Simulation summary

SG4 gives trigonal ZrMg2N2 (P-3m1) an energy of formation of -1.09 eV per atom.
TM predicts that cubic GaCdZr6 (Pm-3) has an energy of formation of -0.22 eV per atom.
DFT (r2SCAN) gives tetragonal Ga2Re2YC (P4/mmm) (on the lattice of YMn2Ga2C) a density of states within about 0.2 eV of the Fermi level of 0.417 states/eV per atom.
DFT (r2SCAN) predicts that rhombohedral Al5P3Sb2 (R3m) (-4.5% biaxial strain in the (10-10) plane) has a lowest optical phonon at the zone centre (negative if imaginary) of 36.04 cm⁻¹.
DFT-PBEsol gives hexagonal delafossite CuYO2 (+1.2% shear strain between [11-20] and [1-100]) a static permittivity of 11.1.
DFT-PBEsol gives trigonal Ni2MoP2 (P-3m1) a bulk modulus of 214 GPa.
hybrid DFT (HSE06) gives rhombohedral Pb4BeSSe4 (R3m) a volume of 32.6 Å³ per atom.
DFT-PBEsol predicts that TaVCSi (P-3m1) has an energy of formation of -0.59 eV per atom.
PET-OMAD-S (machine-learned potential) predicts that rhombohedral SnCa3Sr3S8 (R-3m) (+1.5% uniaxial strain along [11-20]) has an energy relative to the unstrained cell of 1.182 meV/atom and a uniaxial stress, positive in tension of 0.974 GPa.
DFT-PBEsol predicts that rhombohedral Al7P4As2Sb (R3m) has a shear modulus (Hill average) of 38.69 GPa, a Young's modulus (Hill average) of 99.11 GPa, an elastic constant C11 of 132.1 GPa, an elastic constant C12 of 49.86 GPa, an elastic constant C13 of 41.55 GPa and an elastic constant C33 of 148.3 GPa.
rVV10 predicts that monoclinic PdTeO3 (P21/m) (-1% biaxial strain in the (001) plane) has an energy relative to the unstrained cell of 0.451 meV/atom and a mean in-plane stress, positive in tension of -0.469 GPa.
DFT (LDA) gives orthorhombic Zr2ScMg (Pmm2) a density of states within about 0.2 eV of the Fermi level of 1.034 states/eV per atom and a mean Fermi velocity of 2.262 10⁵ m/s.
DD-RSH-CAM gives monoclinic ZnAg2SiS2Se2 (C2) a theoretical band gap of 2.22 eV.
DFT-PBEsol predicts that purple plague (Al2Au) has a density of states within about 0.2 eV of the Fermi level of 0.304 states/eV per atom and a mean Fermi velocity of 10.97 10⁵ m/s.
DFT (LDA) predicts that orthorhombic NiRhWV (Pmmm) has a volume of 12.7 Å³ per atom.
DFT-PBEsol predicts that tetragonal Ni4Nb4SiGe3 (I4mm) (+1.5% uniaxial strain along [110], other dimensions held) (remark: without LO-TO splitting) has a top optical phonon of 391 cm⁻¹.
PET-OMAD-S (machine-learned potential) gives monoclinic BaAs3 (C2/m) (+0.8% biaxial strain in the (001) plane) an energy relative to the unstrained cell of 0.734 meV/atom and a mean in-plane stress, positive in tension of 0.552 GPa.
hybrid DFT (HSE06) gives tetragonal MgAgCsTe2 (I-4m2) (+1.5% uniaxial strain along [100]) a theoretical band gap of 2.43 eV.
PBEsol+DMFT gives cubic FeSrO3 a largest lasting moment of a d shell in the paramagnet of 3.702 μB and a largest instantaneous moment of a d shell of 3.869 μB.
MACE-MPA-0 (machine-learned potential) predicts that monoclinic Ta2Se3 (P21/m) (+1.2% biaxial strain in the (100) plane) has a volume of 20.9 Å³ per atom.
DFT (r2SCAN) gives tetragonal TiPbO3 (P4mm) (+1% biaxial strain in the (110) plane) (remark: without LO-TO splitting) a top optical phonon of 750 cm⁻¹. When unstrained TiPbO3 (tetragonal, P4mm) is measured, the highest zone-centre phonon is 794 cm⁻¹ (single crystal, A1(LO3) mode, Raman).
DFT-PBEsol gives orthorhombic Pt5Rh (Cmmm) (+3% biaxial strain in the (010) plane) a lowest optical phonon at the zone centre (negative if imaginary) of 101.2 cm⁻¹.
SevenNet-0 (machine-learned potential) predicts that tetragonal Sn3Ge2Pb (I-4m2) has a volume of 33.7 Å³ per atom.
DFT (r2SCAN) predicts that monoclinic SnCo (P21/m) (on the lattice of AuSn) has a net moment of 0.89 μB per atom.